| Crystal | Symmetry | Functional | Result |
|---|---|---|---|
| AcRh<sub>2</sub>O<sub>6</sub> | #162 | DFT-r2SCAN | in-plane (ab) electron effective mass 9.2 mₑ |
| Er<sub>3</sub>Si<sub>3</sub>O<sub>10</sub>F | #14 | DFT-r2SCAN | electron effective mass m<sub>e</sub>* at 14° to [101] 0.47 mₑ; electron mass parallel to the b-axis 0.48 mₑ; electron effective mass m<sub>e</sub>* at 16° to [10−1] 0.53 mₑ |
| Ag3(PF6)Cl2 | C2/m | DFT-r2SCAN | electron effective mass along a direction 35° from the reciprocal axis c* 0.46 mₑ; electron mass parallel to the b-axis 0.57 mₑ; electron effective mass m<sub>e</sub>* at 17° to [10−1] 0.63 mₑ |
| KTl<sub>3</sub>U<sub>2</sub>S<sub>6</sub> | #12 | r2SCAN+rVV10 | electron mass parallel to the b-axis 16 mₑ; electron m* (∥ c) 31 mₑ |
| TlTcCl<sub>4</sub> | #2 | r2SCAN+rVV10 | electron effective mass at 16° from the b axis 2.2 mₑ; electron effective mass m<sub>e</sub>* at 13° to [011] 2.3 mₑ; effective electron mass at 3° to the a* axis 5.6 mₑ |
| Li<sub>4</sub>Sr<sub>3</sub>Sn<sub>2</sub>N<sub>6</sub> | #12 | DFT-r2SCAN | electron effective mass m<sub>e</sub>* at 9° to [10−1] 0.25 mₑ; electron mass parallel to the b-axis 0.27 mₑ; electron effective mass m<sub>e</sub>* at 6° to [101] 0.34 mₑ |
| RbMgPO<sub>4</sub> | #62 | DFT-r2SCAN | electron m* (∥ c) 0.51 mₑ; electron effective mass along a 0.51 mₑ; electron mass parallel to the b-axis 0.52 mₑ |
| InCuBaSe3 | Cmcm | r2SCAN+rVV10 | electron mass parallel to the b-axis 0.13 mₑ; electron effective mass along a 0.15 mₑ; electron m* (∥ c) 0.21 mₑ |
| KTl(HF<sub>2</sub>)<sub>2</sub> | #97 | DFT-r2SCAN | in-plane (ab) electron effective mass 1.1 mₑ; electron m* (∥ c) 0.84 mₑ |
| C<sub>18</sub>H<sub>19</sub>BrO<sub>2</sub> | #4 | r2SCAN+rVV10 | electron effective mass along a 1.9 mₑ; electron mass parallel to the b-axis 8.1 mₑ |
| SrScO(BO3) | Pnma | DFT-r2SCAN | electron mass parallel to the b-axis 1.2 mₑ; electron m* (∥ c) 6.0 mₑ; electron effective mass along a 11 mₑ |
| thiogallate-type CdAl<sub>2</sub>S<sub>4</sub> | - | DFT-r2SCAN | in-plane (ab) electron effective mass 0.27 mₑ; electron m* (∥ c) 0.39 mₑ |
| CsCaUCl<sub>6</sub> | #163 | r2SCAN+U | in-plane (ab) electron effective mass 7.8 mₑ |
| Eu<sub>2</sub>YTaO<sub>6</sub> | #14 | DFT-r2SCAN | electron mass parallel to the b-axis 0.90 mₑ; electron effective mass m<sub>e</sub>* at 8° to [10−1] 1.2 mₑ; electron effective mass m<sub>e</sub>* at 27° to [101] 1.5 mₑ |
| C<sub>4</sub>H<sub>8</sub>ClN<sub>5</sub> | #2 | r2SCAN+rVV10 | electron effective mass m<sub>e</sub>* at 18° to [011] 1.7 mₑ; m<sub>e</sub>* (11° from [100]) 2.7 mₑ; electron effective mass m<sub>e</sub>* at 4° to [01−1] 11 mₑ |
| C<sub>18</sub>H<sub>12</sub>Cl<sub>3</sub>OP | #2 | r2SCAN+rVV10 | electron effective mass at 12° from the b axis 3.5 mₑ; effective electron mass at 12° to the a* axis 12 mₑ; electron effective mass at 3° from the c axis 18 mₑ |
| Li<sub>2</sub>ReO<sub>3</sub> | #167 | DFT-r2SCAN | in-plane (ab) electron effective mass 1.2 mₑ; electron m* (∥ c) 0.75 mₑ |
| Ga<sub>2</sub>SnSe<sub>4</sub> | #66 | r2SCAN+rVV10 | electron m* (∥ c) 0.23 mₑ; electron effective mass along a 0.34 mₑ; electron mass parallel to the b-axis 0.70 mₑ |
| Y<sub>3</sub>CuO<sub>6</sub> | #2 | DFT-r2SCAN | electron effective mass at 8° from the b axis 1.1 mₑ; electron effective mass at 37° from the c axis 4.4 mₑ; effective electron mass at 38° to the a* axis 6.4 mₑ |
| BaUPO<sub>2</sub> | #63 | DFT-r2SCAN | electron effective mass along a 0.97 mₑ; electron m* (∥ c) 1.2 mₑ; electron mass parallel to the b-axis 43 mₑ |
| La2NiGeO6 | P21/c | r2SCAN+U | m<sub>e</sub>* (⊥ ab) 1.6 mₑ; electron effective mass along a 2.9 mₑ; electron mass parallel to the b-axis 2.9 mₑ |
| Sr<sub>2</sub>Bi<sub>2</sub>O<sub>7</sub> | #74 | DFT-r2SCAN | electron mass parallel to the b-axis 0.30 mₑ; electron m* (∥ c) 0.30 mₑ; electron effective mass along a 0.35 mₑ |
| Ba<sub>2</sub>PaSb<sub>3</sub> | #12 | r2SCAN+rVV10 | electron effective mass m<sub>e</sub>* at 8° to [101] 0.97 mₑ; electron mass parallel to the b-axis 1.2 mₑ; electron effective mass m<sub>e</sub>* at 6° to [10−1] 2.0 mₑ |
| K<sub>2</sub>PuSbS<sub>4</sub> | #10 | r2SCAN+rVV10 | electron mass parallel to the b-axis 3.2 mₑ |
| Ba<sub>4</sub>Ag<sub>4</sub>Si<sub>2</sub>Te<sub>9</sub> | #55 | r2SCAN+rVV10 | electron mass parallel to the b-axis 0.25 mₑ; electron m* (∥ c) 0.32 mₑ; electron effective mass along a 1.7 mₑ |
| Rb<sub>5</sub>Co<sub>2</sub>O<sub>4</sub> | #2 | DFT-r2SCAN | electron mass parallel to the b-axis 9.9 mₑ |
| SbCl<sub>4</sub>F | #82 | r2SCAN+rVV10 | in-plane (ab) electron effective mass 1.0 mₑ; electron m* (∥ c) 0.40 mₑ |
| K<sub>3</sub>Mn<sub>2</sub>SnBr<sub>9</sub> | #164 | r2SCAN+U+rVV10 | in-plane (ab) electron effective mass 0.35 mₑ; electron m* (∥ c) 0.38 mₑ |
| KY(BH<sub>4</sub>)<sub>4</sub> | #63 | DFT-r2SCAN | electron effective mass along a 1.2 mₑ; electron mass parallel to the b-axis 1.4 mₑ; electron m* (∥ c) 3.1 mₑ |
| Sr2ZnAs2 | Ibam | r2SCAN+rVV10 | electron mass parallel to the b-axis 0.35 mₑ; electron m* (∥ c) 0.92 mₑ; electron effective mass along a 1.2 mₑ |
| CsTcO<sub>4</sub> | #62 | DFT-r2SCAN | electron mass parallel to the b-axis 3.6 mₑ; electron m* (∥ c) 8.1 mₑ; electron effective mass along a 10 mₑ |
| TlDyIn<sub>2</sub>Cl<sub>6</sub> | #146 | r2SCAN+rVV10 | in-plane (ab) electron effective mass 1.7 mₑ; electron m* (∥ c) 0.67 mₑ |